normal Si-Si bond with an extra N atom near the interface of SiO2 on the (001) face of Si0.75Ge0.25 strained to Si, 1.6 Å into the Si0.75Ge0.25 from interface 1 by HISS (remark: one site in one model; its rebonding leaves an atom further out short of a bond; not checked against measurements) => N binding energy at fixed charge state q = 0 (free-atom reference, positive = bound) 5.83 eV, binding energy relative to an isolated N atom with the Fermi level at the conduction band minimum of Si0.75Ge0.25 (positive = bound) 6.32 eV